DFT results

[r2SCAN+rVV10] non-crystalline Nb–Ti–O (23.3 at.% Nb, 6.2 at.% Ti and 70.5 at.% O) (remark: a learned potential made the glass): density (d) = 4.304 g/cc, Young's modulus E = 74.728 GPa, average cation coordination number = 5.626, average nearest-neighbor bond length = 1.956 Å, formation energy per atom (E_form) = -2.918 eV per atom